Computed values

TiCaN2 in Pmmn by HSE06 hybrid DFT -> ΔHf -1.51 eV atom⁻¹
LuFrS2 in P6_3/mmc by r²SCAN+SOC (remark: doubtful: it includes the strain energy of another functional's geometry) -> ΔHf -2.06 eV atom⁻¹
TiRu3P2 in Pmc21 by r²SCAN+D3(BJ) (remark: doubtful: it includes the strain energy of another functional's geometry) -> ΔHf -0.87 eV atom⁻¹
Pt4Ni4Nb3Ta in Pmm2 by DFT (PBEsol) -> ΔHf -0.51 eV atom⁻¹
LaBa3O4 in C2/m by SevenNet-0 (machine-learned potential) -> ΔHf -2.68 eV atom⁻¹
Cs2MgZnTl2F8 in Amm2 by GAM -> ΔHf -2.61 eV atom⁻¹
InCuCa in P-62m by r²SCAN+SOC (remark: doubtful: it includes the strain energy of another functional's geometry) -> ΔHf -0.34 eV atom⁻¹
Ag2WSe4 in I-42m, sheet, 1 layer by r²SCAN+rVV10 -> ΔHf -0.13 eV atom⁻¹
Sc6P2As3Sb in C2/m by r2SCAN meta-GGA -> ΔHf -1.54 eV atom⁻¹
Pt3Zr2Se10 in C2/m, two-dimensional (2D) nanosheet, layer count 1 by SG4 (remark: doubtful: it includes the strain energy of another functional's geometry) -> ΔHf -0.74 eV atom⁻¹
Ga2RuSc6 in P-62m by PET-OMat-S (machine-learned potential) -> ΔHf -0.45 eV atom⁻¹
BiInAuNi3 in P3m1 by DFT-LDA (remark: doubtful: it includes the strain energy of another functional's geometry) -> ΔHf 0.02 eV atom⁻¹
IrLi2Br4Cl2 in P-1 by rev-vdW-DF2 -> ΔHf -1.12 eV atom⁻¹
Ga4CuPt2Ba in R-3m by r²SCAN-L (remark: doubtful: it includes the strain energy of another functional's geometry) -> ΔHf -0.52 eV atom⁻¹
WMoTl2BaO8 in R3m by r2SCAN meta-GGA -> ΔHf -2.23 eV atom⁻¹
RhPd3Cr12 in Fm-3 by r2SCAN meta-GGA -> ΔHf 0.43 eV atom⁻¹
Sn2Bi3InSe8 in C2/m by HSE06 hybrid DFT -> ΔHf -0.43 eV atom⁻¹
Ag8Y in I4/mmm by rev-vdW-DF2 (remark: doubtful: it includes the strain energy of another functional's geometry) -> ΔHf -0.07 eV atom⁻¹
Zr5C2N3 in I4/mmm by HSE06 hybrid DFT (remark: doubtful: it includes the strain energy of another functional's geometry) -> ΔHf -1.54 eV atom⁻¹
WSb2S in C2/m by vdW-DF3-opt1 (remark: doubtful: it includes the strain energy of another functional's geometry) -> ΔHf -0.31 eV atom⁻¹
Y8C3N in R-3m by BEEF-vdW (remark: doubtful: it includes the strain energy of another functional's geometry) -> ΔHf -0.54 eV atom⁻¹
K2NaPb2Cl8 in P-1 by MS1 (remark: doubtful: it includes the strain energy of another functional's geometry) -> ΔHf -1.43 eV atom⁻¹
ZnNi2Co in R-3m by HSE06 hybrid DFT (remark: doubtful: it includes the strain energy of another functional's geometry) -> ΔHf -0.01 eV atom⁻¹
Ca2MgInO in P4/mmm by r²SCAN+D3(BJ) -> ΔHf -1.47 eV atom⁻¹